At the rev-vdW-DF2 level, dissociation of adsorbed Mo(OH) into Mo* and OH* on Mo(321) (remark: this method puts whole depositions too far uphill) shows a reaction energy (each species adsorbed separately) of -0.21 eV.

According to rev-vdW-DF2, star-C4 adsorbed on Rh(111) (star-C4: three bare carbon atoms around a fourth) has a net Bader charge on the adsorbate of -0.94 e, a work function change on adsorption (one adsorbate per 1.01 nm²) of 0.13 eV and a highest harmonic wavenumber of the adsorbate of 917 cm-1.

At the scalar-relativistic r2SCAN level, the isolated neutral He–Zn diatomic system (lowest-lying state found, unrestricted orbitals) shows a net number of unpaired spins (0.6 Å apart) of 0.00, a net number of unpaired spins (0.7 Å apart) of 0.00, a net number of unpaired spins (0.8 Å apart) of 0.00, a net number of unpaired spins (0.9 Å apart) of 0.00, a net number of unpaired spins (1 Å apart) of 0.00 and a net number of unpaired spins (1.1 Å apart) of 0.00.

At the RPBE on r2SCAN geometries level, vacancy-mediated Cu diffusion in Ti2CN (I4_1/amd) (alloy with ordered site occupancy, diffusing atom at a Ti lattice site, forming a pair with a missing Ti atom) (remark: not checked against measurements; activation energies built on it missed their lab check) shows a migration barrier (in all three dimensions) of 3.15 eV and a top of the highest hop in which the guest moves (above the lowest guest-vacancy pair) of 0.74 eV.